First-principles data

- MgAl2O4 spinel (space group Fd-3m): PBE+D3(BJ) (remark: doubtful: it includes the strain energy of another functional's geometry) E_f -3.01 eV/atom [experiment: formation enthalpy -2299.9 kJ/mol (spinel)]
- Sn3CSi8 (space group Cm): DFT-r2SCAN (remark: doubtful: it includes the strain energy of another functional's geometry) E_f 0.17 eV/atom
- tetragonal SnP: RPBE E_f 0.02 eV/atom
- TiSn3S4Se4 (space group R3m): DFT-r2SCAN (remark: doubtful: it includes the strain energy of another functional's geometry) E_f -0.64 eV/atom